DFT results

## gas-phase ligand exchange RhCp(CO)2 + Al(CH3)3 → Rh(CH3)(CO)2 + Al(CH3)2Cp
CCSD(T)//ωB97X-D3(BJ) results
remark: not checked against measurements
298 K reaction enthalpy: 173.5 kJ mol⁻¹

## gas-phase oxidative addition Pt(CH3)2(cod) + H2 → PtH2(CH3)2(cod), cod: 1,5-cyclooctadiene
PBE0-D3(BJ)//ωB97X-D3(BJ) results
remark: the same calculation in ωB97M-V missed its lab check on transition metals' reaction enthalpies; the path may end in a higher isomer of the product
298 K reaction enthalpy: 58.6 kJ mol⁻¹

## gas-phase reaction CHCCHCHCHO → CHCCHCHCO + H
ωB97M-V//PBE0-D3(BJ) results
ΔH_298K of reaction: 339.5 kJ mol⁻¹

## gas-phase reaction CH2CHCHCH2 → CH2CHCHCH + H
ωB97M(2)//PBE0-D3(BJ) results
remark: not checked against measurements
ΔH_298K of reaction: 470.4 kJ mol⁻¹

## protolytic elimination of HI from TaI₅ + HCOOH to form Ta(HCOO)I₄ in the gas phase
CCSD(T)//ωB97X-D3(BJ) results
remark: the same calculation in ωB97M-V missed its lab check on transition metals' reaction enthalpies
298 K reaction enthalpy: -28.6 kJ mol⁻¹

## oxidative addition reaction IrCl₃ + NH₃ → IrH(NH₂)Cl₃ in the gas phase
r²SCAN-D4//ωB97X-D3(BJ) results
remark: the same calculation in ωB97M-V missed its lab check on transition metals' reaction enthalpies; a ground state's spin is unsure; strong spin-orbit coupling is left out
298 K reaction enthalpy: -62.8 kJ mol⁻¹

## gas-phase reaction InCl3 + H2O → InCl2(OH) + HCl
PBE0-D3(BJ) results
remark: not checked against measurements
ΔH_298K for the reaction: 82.1 kJ mol⁻¹
molar reaction entropy Δ_rS_m at 298 K and 1 bar: 11 J/(mol K)

## gas-phase ligand-exchange reaction Ir(CH₂CHCH₂)(CO)₃ + Si₂H₆ → IrH(CO)₃ + CH₂CHCH₂SiH₂SiH₃
CCSD(T)//ωB97X-D3(BJ) results
remark: not checked against measurements
298 K reaction enthalpy: 25.1 kJ mol⁻¹